Calculated properties

orthorhombic Pd<sub>3</sub>Sb<sub>2</sub> [Ibam], (010)-oriented surface, 21.7 Å film / r2SCAN+rVV10 / work function: 4.62 eV
monoclinic Cd<sub>5</sub>HgSe<sub>4</sub>Te<sub>2</sub> [Cm], neutral native Te interstitial, 36-atom cell / HSE06 hybrid DFT / theoretical widest gap near the Fermi level: 0.886 eV / theoretical gap between filled and empty levels: 0.886 eV
tetragonal Ti<sub>2</sub>IrRh<sub>9</sub> [P4/mmm], neutral Rh vacancy (site 4 of 4), 48-atom cell, from the pure elements / r2SCAN meta-GGA / formation energy: 2.42 eV
tetragonal BeZn<sub>3</sub>Se<sub>4</sub> [I-42m], (100)-oriented surface, 11.0 Å film / PET-OMat-S+D3(BJ) (machine-learned potential) / surface energy: 1.26 J/m2
hexagonal perovskite CsVCl<sub>3</sub>, (10-10)-oriented surface, 12.4 Å film / HSE06 hybrid DFT (remark: not the ground state) / largest spin moment on one atom: 2.635 μB
orthorhombic KGaH<sub>2</sub> [Cmcm], (001)-oriented surface, 9.0 Å film / HSE06 hybrid DFT / electron affinity: 2.21 eV
trigonal Tl<sub>2</sub>CrF<sub>6</sub> [P-3m1], (10-11)-oriented surface, 10.4 Å film / r2SCAN+rVV10 (remark: doubtful: it includes the strain energy of another functional's geometry) / surface energy: 0.23 J/m2
tetragonal NbRuCu [I4mm] / SevenNet-l3i5 (machine-learned potential) / volume: 14.7 Å³/atom
trigonal RhCo<sub>2</sub>Ag [P3m1], substitutional Ni on the Co site (next to 9 Co and 3 Rh), 1 in 18 / GGA-PBEsol / density of states within about 0.4 eV of the Fermi level: 0.945 states/eV per atom / spin polarisation near the Fermi level: -29.10 % / net spin moment of the cell: 34.6 μB / largest spin moment on one atom: 1.839 μB
monoclinic Cs<sub>2</sub>K<sub>2</sub>OsO<sub>4</sub> [C2/m] / HSE06 hybrid DFT / volume: 22.4 Å³/atom
orthorhombic Ca<sub>3</sub>Pd<sub>2</sub>Au [Cmmm], (010)-oriented surface, 22.2 Å film / r2SCAN meta-GGA / theoretical band gap: 0.00 eV
monoclinic NiV<sub>2</sub>Se<sub>4</sub> [C2/m] / r2SCAN+rVV10 / density of states within about 0.2 eV of the Fermi level: 0.677 states/eV per atom